When Ag in solid solution in VN (P-6m2) (rich limits set by the pure elements or spontaneous vacancies, ignoring other compounds) is calculated with RPBE on r2SCAN geometries (remark: the same calculation in r2SCAN missed its lab check; this route is in doubt), the equilibrium activation energy for diffusion by the V vacancy mechanism, relative to its most stable site (V-rich limit) is 6.21 eV, the equilibrium activation energy Q for diffusion via N vacancies in the V-rich limit, measured from its lowest-energy site is 5.61 eV, the equilibrium activation energy Q for diffusion via V vacancies in the N-rich limit, measured from its lowest-energy site is 4.26 eV and the equilibrium activation energy for diffusion by the N vacancy mechanism, relative to its most stable site (N-rich limit) is 11.44 eV.